Computed values

At the GGA-PBEsol level, substitutional antimony on the tin site (site 1 of 2) in tetragonal MoPd12Sn3 (P4/mmm, #123) (1 in every 6 substituted) shows a density of states N(E) averaged over approximately E_F ± 0.4 eV of 0.572 states/eV per atom, a spin polarisation of the electronic states near the Fermi level of 11.11 %, a net μ_spin per cell of 1.834 Bohr magnetons and a maximum local spin moment of 0.656 Bohr magnetons.
According to HSEsol, Rh3Ni3Cu2Al8 (P4/mmm) has a density of states N(E) averaged over approximately E_F ± 0.4 eV of 0.277 states/eV per atom.